| compound | system | functional | remark | base-10 logarithm of an upper limit to the limiting high-pressure rate constant k∞ in cm³ molecule⁻¹ s⁻¹ at 100 °C | base-10 logarithm of an upper limit to the limiting high-pressure rate constant k∞ in cm³ molecule⁻¹ s⁻¹ at 200 °C | base-10 logarithm of an upper limit to the limiting high-pressure rate constant k∞ in cm³ molecule⁻¹ s⁻¹ at 300 °C | base-10 logarithm of an upper limit to the limiting high-pressure rate constant k∞ in cm³ molecule⁻¹ s⁻¹ at 400 °C |
|---|---|---|---|---|---|---|---|
| gas-phase ligand-exchange reaction Nb(CH₃O)₅ + Al(CH₃)₃ → Nb(CH₃O)₄(CH₃) + Al(CH₃O)(CH₃)₂ | - | collision-limit rate theory on r²SCAN-D4//ωB97X-D3(BJ) | not checked against measurements; no saddle was found, and the real rate may be far lower; the pair may be trapped as a complex | -9.6 | -9.5 | -9.5 | -9.4 |
| gas-phase ligand-exchange reaction Zn(CH₃)₂ + BH₃ → ZnH(CH₃) + BH₂CH₃ | - | collision theory for hard spheres 5 Å across | not checked against measurements; no saddle was found, and the real rate may be far lower | -9.2 | -9.1 | -9.1 | -9.1 |
| gas-phase ligand exchange Ti(CH3CH(CH3)O)4 + AlH3 → TiH(CH3CH(CH3)O)3 + AlH2(CH3CH(CH3)O) | - | collision-limit rate theory on r²SCAN-D4//ωB97X-D3(BJ) | not checked against measurements; no saddle was found, and the real rate may be far lower; the pair may be trapped as a complex | -9.7 | -9.4 | -9.3 | -9.3 |
| homogeneous gas-phase protolytic reaction between InF₃ and N₂H₄ producing In(NH₂NH)F₂ and HF | - | collision-limit rate theory on PBE0-D3(BJ)//ωB97X-D3(BJ) | the same calculation in ωB97M-V missed its lab check on rates; no saddle was found, and the real rate may be far lower; the pair may be trapped as a complex | -13.0 | -12.2 | -11.6 | -11.2 |
| gas-phase ligand-exchange reaction ScBr₃ + AlI₃ → ScBr₂I + AlBrI₂ | - | collision-limit rate theory on CCSD(T)//ωB97X-D3(BJ) | not checked against measurements; no saddle was found, and the real rate may be far lower; the pair may be trapped as a complex | -9.9 | -9.8 | -9.8 | -9.7 |
| gas-phase ligand-exchange reaction TaF₅ + AlH₃ → TaHF₄ + AlH₂F | - | collision theory for hard spheres 5 Å across | not checked against measurements; no saddle was found, and the real rate may be far lower; the pair may be trapped as a complex | -9.4 | -9.3 | -9.3 | -9.2 |
| gas-phase ligand-exchange reaction CuI + AlH₃ → CuH + AlH₂I | - | collision-limit rate theory on PBE0-D3(BJ)//ωB97X-D3(BJ) | not checked against measurements; no saddle was found, and the real rate may be far lower; the pair may be trapped as a complex | -10.6 | -10.2 | -10.0 | -9.9 |
| the gas-phase ligand exchange AlH(CH3)2 + AlI3 → Al(CH3)2I + AlHI2 | - | collision theory for hard spheres 5 Å across | not checked against measurements; no saddle was found, and the real rate may be far lower | -9.5 | -9.5 | -9.4 | -9.4 |
| gas-phase ligand-exchange reaction InCl₃ + BH₃ → InHCl₂ + BH₂Cl | - | collision theory for hard spheres 5 Å across | not checked against measurements; no saddle was found, and the real rate may be far lower | -9.2 | -9.2 | -9.1 | -9.1 |
| gas-phase ligand exchange CuI + SiH3N(CH3)2 → Cu(N(CH3)2) + SiH3I | - | collision-limit rate theory on r²SCAN-D4//ωB97X-D3(BJ) | not checked against measurements; no saddle was found, and the real rate may be far lower; the pair may be trapped as a complex | -28.9 | -24.7 | -21.9 | -20.0 |
| gas-phase ligand exchange CuCl + Al(N(CH3)2)3 → Cu(N(CH3)2) + Al(N(CH3)2)2Cl | - | collision-limit rate theory on PBE0-D3(BJ)//ωB97X-D3(BJ) | not checked against measurements; no saddle was found, and the real rate may be far lower; the pair may be trapped as a complex | -16.4 | -14.5 | -13.3 | -12.4 |
| the gas-phase ligand exchange Ti(CH3)Cl3 + AlH3 → TiH(CH3)Cl2 + AlH2Cl | - | collision-limit rate theory on ωB97M-V//ωB97X-D3(BJ) | not checked against measurements; no saddle was found, and the real rate may be far lower | -10.6 | -10.1 | -9.7 | -9.5 |
| the gas-phase ligand exchange Cu(acac)2 + AlCl3 → Cu(acac)Cl + Al(acac)Cl2 | acac: acetylacetonate | collision theory for hard spheres 5 Å across | not checked against measurements; no saddle was found, and the real rate may be far lower; one step's saddle wasn't found in DFT | -9.6 | -9.6 | -9.5 | -9.5 |
| the gas-phase abstraction NbH3Cp2 + H → NbH2Cp2 + H2 | - | collision theory for hard spheres 5 Å across | not checked against measurements; no saddle was found, and the real rate may be far lower | -8.7 | -8.6 | -8.6 | -8.5 |
| the gas-phase abstraction Pt(CH3)2(cod) + Cl → Pt(cyclo[CH2CH2CHCHCH2CHCHCH])(CH3)2 + HCl | cod: 1,5-cyclooctadiene | collision theory for hard spheres 5 Å across | not checked against measurements; no saddle was found, and the real rate may be far lower | -9.4 | -9.4 | -9.3 | -9.3 |
| the gas-phase oxidative addition W(CO)5 + HI → WHI(CO)5 | - | collision theory for hard spheres 5 Å across | not checked against measurements; no saddle was found, and the real rate may be far lower; may be far slower at low pressure | -9.6 | -9.6 | -9.5 | -9.5 |
| gas-phase ligand-exchange reaction ScBr₃ + Al(CH₃)₂Cl → ScBr₂Cl + Al(CH₃)₂Br | - | collision-limit rate theory on PBE0-D3(BJ)//ωB97X-D3(BJ) | not checked against measurements; no saddle was found, and the real rate may be far lower; the pair may be trapped as a complex | -9.7 | -9.7 | -9.6 | -9.6 |
| homogeneous gas-phase protolytic reaction between MoO₂F₂ and HCOOH producing MoO₂(HCOO)F and HF | - | collision-limit rate theory on CCSD(T)//ωB97X-D3(BJ) | the same calculation in ωB97M-V missed its lab check on rates; no saddle was found, and the real rate may be far lower; a second search found a slower path, over a saddle | -10.7 | -10.7 | -10.6 | -10.6 |
| the gas-phase protolysis NbCl5 + HCOOH → Nb(HCOO)Cl4 + HCl | - | collision-limit rate theory on CCSD(T)//ωB97X-D3(BJ) | the same calculation in ωB97M-V missed its lab check on rates; no saddle was found, and the real rate may be far lower; a second search found a slower path, over a saddle | -9.5 | -9.4 | -9.4 | -9.4 |
| gas-phase ligand-exchange reaction NbF₅ + AlI₃ → NbF₄I + AlFI₂ | - | collision-limit rate theory on ωB97M-V//ωB97X-D3(BJ) | not checked against measurements; no saddle was found, and the real rate may be far lower | -10.5 | -10.1 | -9.9 | -9.8 |
| gas-phase abstraction reaction of Cl atoms with AlH(CH₃)₂ to give Al(CH₃)₂ and HCl | - | collision theory for hard spheres 5 Å across | not checked against measurements; no saddle was found, and the real rate may be far lower; one step's saddle wasn't found in DFT; the pair may be trapped as a complex | -9.3 | -9.3 | -9.2 | -9.2 |
| gas-phase abstraction pathway from RuCl₂(CO)₃ + SiH₃ to RuCl(CO)₃ + SiH₃Cl | - | collision theory for hard spheres 5 Å across | not checked against measurements; no saddle was found, and the real rate may be far lower | -9.4 | -9.3 | -9.3 | -9.2 |
| insertion channel of the gas-phase SiF₂ + AlF₃ reaction leading to Al(SiF₃)F₂ | - | collision theory for hard spheres 5 Å across | not checked against measurements; no saddle was found, and the real rate may be far lower; may be far slower at low pressure | -9.4 | -9.4 | -9.3 | -9.3 |
| gas-phase ligand exchange Al(N(CH3)2)3 + AlH3 → AlH(N(CH3)2)2 + AlH2(N(CH3)2) | - | collision theory for hard spheres 5 Å across | not checked against measurements; no saddle was found, and the real rate may be far lower; the pair may be trapped as a complex | -9.4 | -9.3 | -9.3 | -9.2 |
| the gas-phase ligand exchange AlH(CH3)2 + AlH(CH3)2 → AlH2(CH3) + Al(CH3)3 | - | collision-limit rate theory on PBE0-D3(BJ)//ωB97X-D3(BJ) | not checked against measurements; no saddle was found, and the real rate may be far lower; the pair may be trapped as a complex | -10.2 | -10.1 | -10.1 | -10.1 |
| gas-phase protolysis Ti(N(CH3)2)4 + HCOOH → Ti(N(CH3)2)3(HCOO) + HN(CH3)2 | - | collision theory for hard spheres 5 Å across | not checked against measurements; no saddle was found, and the real rate may be far lower | -9.4 | -9.4 | -9.4 | -9.3 |
| gas-phase oxidative addition Rh(C2H4)(acac) + SiH4 → RhH(C2H4)(SiH3)(acac) | acac: acetylacetonate | collision theory for hard spheres 5 Å across | not checked against measurements; no saddle was found, and the real rate may be far lower; one step's saddle wasn't found in DFT; may be far slower at low pressure | -9.4 | -9.3 | -9.3 | -9.3 |
| homogeneous gas-phase protolytic reaction between ScBr₃ and HI producing ScBr₂I and HBr | - | collision-limit rate theory on PW6B95-D3(BJ)//ωB97X-D3(BJ) | the same calculation in ωB97M-V missed its lab check on rates; no saddle was found, and the real rate may be far lower | -10.8 | -10.4 | -10.2 | -10.1 |
| gas-phase ligand-exchange reaction ScCl₃ + Si₂H₆ → ScHCl₂ + SiH₃SiH₂Cl | - | collision-limit rate theory on CCSD(T)//ωB97X-D3(BJ) | not checked against measurements; no saddle was found, and the real rate may be far lower | -27.8 | -23.5 | -20.8 | -18.8 |
| homogeneous gas-phase protolytic reaction between SnCl₂ and CH₃OH producing Sn(CH₃O)Cl and HCl | - | collision-limit rate theory on r²SCAN-D4//ωB97X-D3(BJ) | the same calculation in ωB97M-V missed its lab check on rates; no saddle was found, and the real rate may be far lower | -16.9 | -15.4 | -14.5 | -13.8 |
| insertion channel of the gas-phase SiH₂ + ScCl₃ reaction leading to Sc(SiH₂Cl)Cl₂ | - | collision theory for hard spheres 5 Å across | not checked against measurements; no saddle was found, and the real rate may be far lower; may be far slower at low pressure | -9.4 | -9.3 | -9.3 | -9.2 |
| gas-phase abstraction reaction of Br atoms with SiH₄ to give SiH₃ and HBr | - | collision-limit rate theory on ωB97M-V//ωB97X-D3(BJ) | no saddle was found, and the real rate may be far lower | -11.5 | -10.6 | -10.0 | -9.7 |